DFT results

orthorhombic CaNiAl (Pbcm, orthorhombic), (010) slab, 11.2 Å film / LDA / work function: 3.10 eV
tetragonal Ca4AgAuCu8As6 (I-42m, tetragonal) / r²SCAN / density: 6.673 g/cm³ / mean distance to the nearest neighbour: 2.560 Å / lattice constant a: 5.834 Å / lattice constant c: 20.81 Å / mean distance from Ag to its 4 nearest neighbours: 2.538 Å / mean distance from Au to its 4 nearest neighbours: 2.536 Å
wolframite-type indium niobate, Zn substitutional on In (Zn_In), 1 in 4 / DD-RSH-CAM / theoretical gap between filled and empty levels: 0.000 eV / net spin moment of the cell: 1 μB / largest spin moment on one atom: 0.398 μB
orthorhombic SiGe (Pnnm, orthorhombic), Sb substitutional on Ge (Sb_Ge), 1 in 16 / HSE / theoretical widest gap near the Fermi level: 1.064 eV / theoretical gap between filled and empty levels: 0.000 eV [experimental value: Si0.5Ge0.5 (alloy, amorphous): optical gap = 1.43 eV (film, hydrogenated a-Si,Ge:H, about 50 at.% Ge, magnetron sputtered, Tauc plot)]
tetragonal Fe2Pt5Ni7 (P4/mmm, tetragonal), Zn substitutional on Ni (Zn_Ni) (site 3 of 4), 7.14% Zn / r²SCAN / density of states within about 0.4 eV of the Fermi level: 0.836 states/eV per atom / spin polarisation near the Fermi level: -58.85 % / net spin moment of the cell: 26 μB / largest spin moment on one atom: 3.162 μB
cubic KBaCoH6 (F-43m, cubic), neutral missing K atom (v_K), 36-atom cell / GGA-PBEsol / net spin moment of the cell: 1 μB / largest spin moment on one atom: 0.234 μB
Cd2ZnSeTe2 (Cm), As substituting for Se, 1 in 6 / r²SCAN / lattice constant a: 7.645 Å / lattice constant b: 13.26 Å / lattice constant c: 7.225 Å / mean distance from the doped site to its 4 nearest neighbours: 2.502 Å / change in volume per atom: -0.248 %
hexagonal GaAl2C (P63/mmc, hexagonal) / MACE-MPA-0 (machine-learned potential) / formation energy: -0.02 eV per atom
TiO (P-62m) / HSE / density of states within about 0.4 eV of the Fermi level: 0.079 states/eV per atom
monoclinic Mn3FePt4Ni5 (Cm, monoclinic) / r²SCAN (remark: not the ground state) / volume: 13.1 Å³ per atom
tetragonal La2NTe (P4/nmm, tetragonal), (001) slab, 9.3 Å film / HSE / work function: 1.48 eV
hexagonal Au3Cu3Ga (P63/m, hexagonal), (0001) slab, 11.2 Å film / r²SCAN / mean distance to the nearest neighbour: 2.593 Å / distance between the film's outermost nuclei: 9.255 Å / shortest distance between two atoms: 2.557 Å
monoclinic InAl5N4P2 (Cm, monoclinic), neutral missing Al atom (v_Al) (site 1 of 5), 36-atom cell, from the pure elements / optB88-vdW (remark: doubtful: it includes the strain energy of another functional's geometry) / formation energy: 0.54 eV
triclinic CrVP2O8F2 (P-1, triclinic), neutral native Cr interstitial (Cr_i), 28-atom cell / r²SCAN0 (remark: doubtful) / theoretical widest gap near the Fermi level: 1.643 eV
tetragonal PtTe (P42/mmc, tetragonal), (101) slab, 13.6 Å film / HISS / theoretical smallest direct gap: 1.236 eV
Ti3Se (Cmcm), (010) surface, 9.4 Å film / r²SCAN / surface energy: 2.11 J/m²
rhombohedral ZnAlPS (R3m, rhombohedral), (11-20) slab, 5.7 Å film / mTASK / electron affinity: 3.63 eV
Zr6CuTe2 (P-62m) / HSE / density of states within about 0.2 eV of the Fermi level: 0.383 states/eV per atom
NaCuZrS3 (Cmcm), Co substituting for Cu, 1 in 6 / GGA-PBEsol / net spin moment of the cell: 2 μB / largest spin moment on one atom: 1.503 μB
scheelite lutetium niobate (I41/a, tetragonal) / GGA-PBEsol (remark: without LO-TO splitting) / highest zone-center phonon frequency: 782 cm⁻¹
Mg8La, (110) film, about 14 Å thick ({100} on the underlying cubic axes) / GGA-PBEsol / lattice constant a: 4.788 Å / lattice constant b: 13.55 Å / mean distance to the nearest neighbour: 3.150 Å / height between the outermost atoms: 11.52 Å
CoNi2, (0001) film, about 12 Å thick ({111} on the underlying cubic axes), with Fe for the outermost Ni / PBEsol+DMFT / theoretical band gap: 0.00 eV
monoclinic InAl3N4 (P21, monoclinic), neutral Al-on-In antisite (Al_In), 32-atom cell / HSE / mean outward shift of the defect site's first shell of neighbours: -0.198 Å / largest shift of a host atom: 0.206 Å
cubic BaSrCoWO6 (F-43m, cubic), neutral missing Ba atom (v_Ba), 40-atom cell / r²SCAN (remark: not the ground state) / mean outward shift of the defect site's first shell of neighbours: 0.030 Å / largest shift of a host atom: 0.088 Å
trigonal ZrTi4Se10 (P-3m1, trigonal), neutral missing Se atom (v_Se) (site 2 of 5), 45-atom cell, from the pure elements / r²SCAN+D3(BJ) / formation energy: 2.37 eV
ferroelectric lithium niobate (R3c, rhombohedral), H substitutional on Li (H_Li), 1 in 14 / r²SCAN / lattice constant a: 5.144 Å / lattice constant c: 13.90 Å / mean distance from the doped site to its 6 nearest neighbours: 2.347 Å / change in volume per atom: 0.221 %
trigonal BaIrPtO6 (P312, trigonal) / r²SCAN / volume: 15.4 Å³ per atom
tetragonal La2Rh2Pd4B (P4/mmm, tetragonal), neutral missing Pd atom (v_Pd) (13-fold site), 36-atom cell, from the pure elements / GGA-PBEsol / formation energy: 1.52 eV
tetragonal In3Al2AsSb4 (I-4m2, tetragonal), Se substitutional on As (Se_As), 1 in 5 / r²SCAN / theoretical widest gap near the Fermi level: 0.344 eV / theoretical gap between filled and empty levels: 0.000 eV
rhombohedral CaLa2ZrO6 (R-3, rhombohedral), (11-20) slab, 8.9 Å film / HISS+SOC / theoretical smallest direct gap: 5.393 eV
delafossite copper gallium oxide (R-3m, rhombohedral), Mn substitutional on Cu (Mn_Cu), 14.3% Mn / r²SCAN+rVV10 / net spin moment of the cell: 4.074 μB / largest spin moment on one atom: 3.610 μB
tetragonal NaAlSe2 (I4/mcm, tetragonal), (100) slab, 11.3 Å film / HISS / theoretical smallest direct gap: 3.760 eV